Simulation summary

compound & space group & system & method & result \\
\hline
Ba$_2$CaS$_3$ & Immm, orthorhombic & (001)-oriented surface, film 13.0 angstroms in thickness & DFT-LDA & CBM depth below vacuum 1.19 eV \\
NbCrC2 & P4/mmm & - & GGA-PBEsol & mean atomic volume 9.9 Å³/atom \\
CsGaH$_4$ & Pnma, orthorhombic & (100)-oriented surface, film 9.9 angstroms in thickness & HISS+SOC & VBM depth below vacuum 7.29 eV \\
IrNiTaZn & I$\bar{4}$m2, tetragonal & (100)-oriented surface, film 5.8 angstroms in thickness & PET-OMat-S (machine-learned potential) & surface energy γ 2.22 J m⁻² \\